BeZrSi [P6$_{3}$/mmc, #194], (10$\bar{1}$0) in-plane biaxial strain of +1.5%
functional: r²SCAN
c-axis length: 7.358 angstrom
D$_{calc}$: 4.776 g/cm³
average nearest-neighbor distance ⟨d$_{NN}$⟩: 2.372 angstrom
shortest Zr nearest-neighbour distance: 2.809 angstrom
longest center-to-vertex distance in the Zr coordination polyhedron: 2.852 angstrom
out-of-plane strain ε$_{⊥}$ for the (10$\bar{1}$0) orientation: -0.662 %
experimental value: unstrained BeZrSi (B8_2, P63/mmc): a = 3.722, c = 7.232 Å; unstrained BeZrSi (filled NiAs type, P63/mmc): density = 4.95 g/cm³ (X-ray diffraction)

hcp elemental cadmium, uniaxially strained by +2.25% along [11$\bar{2}$0]
functional: GGA-PBEsol
c-axis length: 5.256 angstrom
D$_{calc}$: 8.903 g/cm³
average nearest-neighbor distance ⟨d$_{NN}$⟩: 3.014 angstrom
shortest Cd nearest-neighbour distance: 3.014 angstrom
longest center-to-vertex distance in the Cd coordination polyhedron: 3.176 angstrom
strain averaged over the two transverse directions: -0.652 %
experimental value: unstrained Cd (hcp, P63/mmc): a = 2.979, c = 5.617 Å (298 K), density = 8650 kg/m³ (293 K)